First-principles data

Q: What does DFT-PBE give for the (110) surface of BaSi2 (I41/amd) (5.0 Å film)?
A: The surface energy per unit area is 0.48 J m-2.

Task: estimate the DFT-r2SCAN result for the cubic NiAg$_{3}$(111) surface (Pm-3m, no. 221) (9.0 Å slab) (remark: doubtful: it includes the strain energy of another functional's geometry).
Answer: surface energy per unit area 1.06 J m-2

Q: What does MACE-MPA-0 (machine-learned potential) give for a (001) slab of karrooite (MgTi$_{2}$O$_{5}$) (5.0 Å slab)?
A: The surface energy per unit area is 1.17 J m-2.

Q: What does PW91 give for the t-HfO$_{2}$(100) surface (9.0 Å slab) (remark: doubtful: it includes the strain energy of another functional's geometry)?
A: The surface energy per unit area is 1.45 J m-2.

Q: What does PET-OMat-S (machine-learned potential) give for the (110) surface of PbBi (P4/mmm) (12.5 Å film)?
A: The surface energy per unit area is 0.27 J m-2.

Task: estimate the DFT (LDA) result for the tetragonal LiTiO$_{2}$(110) surface (P4/mmm, no. 123) (10.5 Å slab) (remark: doubtful: it includes the strain energy of another functional's geometry).
Answer: surface energy per unit area 1.13 J m-2

Task: estimate the DFT-PBE result for the (100) surface of Hg2MgSeTe2 (I-4m2) (4.6 Å film).
Answer: surface energy per unit area 0.14 J m-2

Task: estimate the PET-OMat-S (machine-learned potential) result for the (11-20) surface of TiN (P-6m2) (8.6 Å film).
Answer: surface energy per unit area 2.14 J m-2

Task: estimate the rigid-ion Morse (force field) result for the (100) surface of tetragonal SrTiO3 (I4/mcm) (11.1 Å film) (remark: doubtful).
Answer: surface energy per unit area 1.66 J m-2

Task: estimate the PET-MAD-S 1.6 (machine-learned potential) result for the (100) surface of rutile GeO2 (P42/mnm) (6.6 Å film).
Answer: surface energy per unit area 1.15 J m-2

Q: What does SevenNet-0+D3(BJ) (machine-learned potential) give for the (11-20) surface of La3YO6 (P3m1) (3.8 Å film)?
A: The surface energy per unit area is 1.10 J m-2.

Q: What does DFT-PBEsol give for the orthorhombic MnCoPdNi(110) surface (Pmm2, no. 25) (6.3 Å slab)?
A: The surface energy per unit area is 1.95 J m-2.

Q: What does PET-OMat-S (machine-learned potential) give for the (10-10) surface of ThNiIn (P-62m) (12.5 Å film)?
A: The surface energy per unit area is 1.24 J m-2.

Task: estimate the DFT-PBEsol result for the monoclinic TiMo$_{5}$(100) surface (P2/m, no. 10) (8.2 Å slab).
Answer: surface energy per unit area 3.51 J m-2

Q: What does DFT-r2SCAN give for the Pt2Mo-type VNi$_{2}$(001) surface (Immm, no. 71) (11.3 Å slab) (remark: doubtful: it includes the strain energy of another functional's geometry)?
A: The surface energy per unit area is 2.99 J m-2.

Task: estimate the DFT (LDA) result for the rock-salt RbBr(001) surface (Fm-3m, no. 225) (6.8 Å slab).
Answer: surface energy per unit area 0.19 J m-2

Q: What does DFT-PBE give for the c-BN(110) surface (9.0 Å slab)?
A: The surface energy per unit area is 2.77 J m-2.

Q: What does DFT-PBE give for the rhombohedral TiNbRu$_{4}$Al$_{2}$(10-10) surface (R-3m, no. 166) (5.0 Å slab) (remark: doubtful: it includes the strain energy of another functional's geometry)?
A: The surface energy per unit area is 2.67 J m-2.

Task: estimate the PET-OMAD-S (machine-learned potential) result for the (110) surface of AlSb (F-43m) (8.8 Å film).
Answer: surface energy per unit area 0.60 J m-2

Task: estimate the DFT (LDA) result for the monoclinic Ga$_{2}$Al$_{3}$As$_{5}$(11-20) surface (Cm, no. 8) (6.0 Å slab) (remark: doubtful: it includes the strain energy of another functional's geometry).
Answer: surface energy per unit area 0.92 J m-2

Q: What does rev-vdW-DF2 give for the orthorhombic Sr$_{3}$As$_{4}$(010) surface (Fdd2, no. 43) (4.4 Å slab) (remark: doubtful: it includes the strain energy of another functional's geometry)?
A: The surface energy per unit area is 0.63 J m-2.

Q: What does DFT-PBEsol give for the trigonal CrMo$_{3}$C$_{2}$N$_{2}$(11-20) surface (P-3m1, no. 164) (4.2 Å slab) (remark: doubtful)?
A: The surface energy per unit area is 3.29 J m-2.

Q: What does DFT-PBEsol give for the (110) surface of L10 CoPt (P4/mmm) (7.5 Å film)?
A: The surface energy per unit area is 2.59 J m-2.

Task: estimate the PW91 result for the tetragonal TiRuO$_{4}$(110) surface (I4$_{1}$md, no. 109) (6.9 Å slab) (remark: doubtful: it includes the strain energy of another functional's geometry).
Answer: surface energy per unit area 1.26 J m-2